Computed values

The etch step (*O)Si(OH)3 + H2O(g) → *OH + Si(OH)4(g) (H2O breaking the last Si-O back bond, with a neighbouring group of the surface as the proton's relay; once the site has reacted with 2 H2O) on (10-10) face of α-quartz SiO2 carrying 7.6 vicinal silanol groups per nm² (periodic slab with a lateral area of 1.31 nm²) was studied in HSE06-D3(BJ)//r2SCAN+rVV10 with a ωB97M-V cluster correction (remark: not checked against measurements), where its reactant adsorption energy (negative if bound) equals -0.76 eV, its ΔE (separated reactants → separated products) equals 0.88 eV, its ΔE_rxn from isolated reactants to adsorbed products (before desorption) equals -0.25 eV and its desorption energy E_des of the volatile product equals 1.13 eV.
Within ωB97M-V//r2SCAN+rVV10 with a CCSD(T) cluster correction, the reaction Ge-H* + GaMe3 → Ge-GaMe2* + CH4 (ligand exchange on a hydrogen-ended surface) on Ge(100)-(2×1)-H with singly H-terminated dimer atoms (1.28 nm² slab cell) (remark: not checked against measurements) is found to have an adsorption energy before reaction (negative if bound) of -0.58 eV, a ΔE_rxn from the separated reactants to the separated products of -1.13 eV, an energy of reaction from isolated reactants to adsorbed products, before any product desorbs of -1.30 eV and a desorption energy of the gas-phase product of 0.16 eV.
Within r2SCAN+rVV10, the reaction Si-H* + Zr(NEtMe)4 → Si-NEtMe* + ZrH(NEtMe)3 (ligand's swap with surface hydrogen) on Si(100)-(2×1), with one H on each dimer atom (1.18 nm² cell) (remark: not checked against measurements) is found to have a reactant adsorption energy (negative if bound) of -0.87 eV, a ΔE_rxn (separated reactants → separated products) of 0.43 eV, an E(adsorbed products before desorption) − E(separated reactants) of -0.52 eV and an E_des of the gas-phase product of 0.95 eV.